First-principles data

formula  symmetry  system  functional  remark  result
Be2SnGeP4  I-4  electrons  HSE06 with spin–orbit coupling  -  Seebeck coefficient S at T = 300 K and doping concentration 1e+18 cm⁻³ -451 uV/K; Seebeck coefficient S at T = 300 K and doping concentration 1e+19 cm⁻³ -260 uV/K; Seebeck coefficient S at T = 300 K and doping concentration 1e+20 cm⁻³ -112 uV/K; Seebeck coefficient S at T = 300 K and doping concentration 1e+21 cm⁻³ -46 uV/K
Hf2SrBaO6  I-42m  electrons  r²SCAN with spin–orbit coupling  -  Seebeck coefficient S at T = 300 K and doping concentration 1e+18 cm⁻³ -484 uV/K; Seebeck coefficient S at T = 300 K and doping concentration 1e+19 cm⁻³ -292 uV/K; Seebeck coefficient S at T = 300 K and doping concentration 1e+20 cm⁻³ -132 uV/K; Seebeck coefficient S at T = 300 K and doping concentration 1e+21 cm⁻³ -44 uV/K
TlCu2TaS4  Ama2  electrons  HSE06 with spin–orbit coupling  -  Seebeck coefficient S at T = 300 K and doping concentration 1e+18 cm⁻³ -573 uV/K; Seebeck coefficient S at T = 300 K and doping concentration 1e+19 cm⁻³ -376 uV/K; Seebeck coefficient S at T = 300 K and doping concentration 1e+20 cm⁻³ -192 uV/K; Seebeck coefficient S at T = 300 K and doping concentration 1e+21 cm⁻³ -72 uV/K
Ga2ZnSe4  P-42m  holes  HSE06 with spin–orbit coupling  -  Seebeck coefficient S at T = 300 K and doping concentration 1e+18 cm⁻³ 521 uV/K; Seebeck coefficient S at T = 300 K and doping concentration 1e+19 cm⁻³ 331 uV/K; Seebeck coefficient S at T = 300 K and doping concentration 1e+20 cm⁻³ 172 uV/K; Seebeck coefficient S at T = 300 K and doping concentration 1e+21 cm⁻³ 63 uV/K
CoPS  Pbca  electrons  HSE06 with spin–orbit coupling  -  Seebeck coefficient S at T = 300 K and doping concentration 1e+18 cm⁻³ -564 uV/K; Seebeck coefficient S at T = 300 K and doping concentration 1e+19 cm⁻³ -367 uV/K; Seebeck coefficient S at T = 300 K and doping concentration 1e+20 cm⁻³ -182 uV/K; Seebeck coefficient S at T = 300 K and doping concentration 1e+21 cm⁻³ -108 uV/K
Ag3PO4  C2/c  electrons  r²SCAN with spin–orbit coupling  The undoped crystal's own electrons and holes change the coefficient by 10 μV/K or more up to 10¹⁸ per cm³ at 900 K, and the second set's often at heavier doping and lower temperature too. Those values hang on the gap, and on giving electrons and holes the same relaxation time. r2SCAN usually makes a gap too narrow. HSE06 gives these bands a gap of 1.76 eV  Seebeck coefficient S at T = 300 K and doping concentration 1e+18 cm⁻³ -431 uV/K; Seebeck coefficient S at T = 300 K and doping concentration 1e+19 cm⁻³ -238 uV/K; Seebeck coefficient S at T = 300 K and doping concentration 1e+20 cm⁻³ -82 uV/K
ZrTi2N4  Cmcm  electrons  HSE06 with spin–orbit coupling  -  Seebeck coefficient S at T = 300 K and doping concentration 1e+18 cm⁻³ -4 uV/K; Seebeck coefficient S at T = 300 K and doping concentration 1e+19 cm⁻³ -5 uV/K; Seebeck coefficient S at T = 300 K and doping concentration 1e+20 cm⁻³ -19 uV/K; Seebeck coefficient S at T = 300 K and doping concentration 1e+21 cm⁻³ -16 uV/K
Pt4BaAs6  C2/c  electrons  HSE06 with spin–orbit coupling  -  Seebeck coefficient S at T = 300 K and doping concentration 1e+18 cm⁻³ -402 uV/K; Seebeck coefficient S at T = 300 K and doping concentration 1e+19 cm⁻³ -213 uV/K; Seebeck coefficient S at T = 300 K and doping concentration 1e+20 cm⁻³ -70 uV/K; Seebeck coefficient S at T = 300 K and doping concentration 1e+21 cm⁻³ -24 uV/K